Computed values

- bixbyite In2O3 in Ia-3, Fe on In's site, S6-symmetric In site, charge +1, 4 unpaired electrons: r2SCAN displacement of Fe from the lattice site 0.00 Å